Computed values

We ran MS-PBEl on ZrGe (zirconium monogermanide) (Pnma, no. 62) and found that its density of states within about 0.4 eV of the Fermi level is 0.312 states/eV per atom.
When Ga2SbAs (P3m1) (1 + 1 superlattice) is calculated with PBEsol, the density of states within about 0.4 eV of the Fermi level is 0.060 states/eV per atom.
When TiFe2Al (P4/mmm, no. 123) is calculated with WC, the density of states within about 0.4 eV of the Fermi level is 1.132 states/eV per atom, the spin polarisation near the Fermi level is -29.59 % and the largest spin moment on one atom is 0.314 μB.
We ran v2-sregTM on Ni3HgAlGa (Pmmm, no. 47) ((1,1) superlattice) and found that its density of states within about 0.4 eV of the Fermi level is 0.477 states/eV per atom.
We ran HSE06 on HfNbCS (P-6m2, no. 187) and found that its density of states within about 0.4 eV of the Fermi level is 0.268 states/eV per atom.
We ran LDA on MgCu2SnSe2S2 (P2, no. 3) ((1,1) superlattice) and found that its density of states within about 0.4 eV of the Fermi level is 0.179 states/eV per atom.
When ordered Zr0.5Ti0.5Si (Pmn21, no. 31) is calculated with r2SCAN, the density of states within about 0.4 eV of the Fermi level is 0.340 states/eV per atom.
When Zr4CoPt (I422, no. 97) is calculated with optB88-vdW, the density of states within about 0.4 eV of the Fermi level is 1.278 states/eV per atom.
We ran PBEsol on Ti2Co3Ir3 (R-3m, no. 166) ((1,1) superlattice) and found that its density of states within about 0.4 eV of the Fermi level is 1.113 states/eV per atom, its shear modulus (Hill average) is 149.6 GPa, its Young's modulus (Hill average) is 380.9 GPa, its Poisson's ratio (Hill average) is 0.273, its longitudinal speed of sound in a polycrystal is 5.892 km/s and its transverse speed of sound in a polycrystal is 3.290 km/s.
We ran HISS on Sc6Ru4FeCo (P4/mmm, no. 123) ((1,1) superlattice) (remark: doubtful) and found that its density of states within about 0.4 eV of the Fermi level is 0.344 states/eV per atom.
We ran r2SCAN on BaAuSn (Pnma, no. 62) and found that its density of states within about 0.4 eV of the Fermi level is 0.573 states/eV per atom.
When ordered Mg0.5Zn0.5Pd3Cu2 (P-3m1, no. 164) ((2,2) superlattice) is calculated with r2SCAN, the density of states within about 0.4 eV of the Fermi level is 0.236 states/eV per atom.
We ran PBEsol on ordered Mo0.5W0.5Pt2 (Pmmm, no. 47) ((1,1) superlattice) and found that its density of states within about 0.4 eV of the Fermi level is 0.550 states/eV per atom.
We ran HSE06 on TaMoRhCu5 (Cm, no. 8) ((2,2) superlattice) and found that its density of states within about 0.4 eV of the Fermi level is 0.529 states/eV per atom.
We ran PBEsol on GdRuPd (Imma, no. 74) and found that its density of states within about 0.4 eV of the Fermi level is 0.772 states/eV per atom, its spin polarisation near the Fermi level is -4.54 % and its largest spin moment on one atom is 6.820 μB.
We ran PBEsol on Y5C (R-3m) and found that its density of states within about 0.4 eV of the Fermi level is 1.166 states/eV per atom.